DFT results

low-density amorphous InGaZnO4 (4.75 g/cm³), In atom (bonded to 5 O; 3.98 Å from the defect) at an O vacancy holding one H (charge +1; as H on metal; the missing O was bonded to 2 In, 1 Ga and 1 Zn; nearest metals Zn at 2.1 Å, Ga at 2.2 Å, In at 2.6 Å, In at 2.7 Å and Ga at 3.3 Å) by HSE06 on r2SCAN geometries (remark: such values missed their lab check, which had only other elements; a learned potential made the glass) => quadrupole coupling C_Q of ¹¹⁵In 231 MHz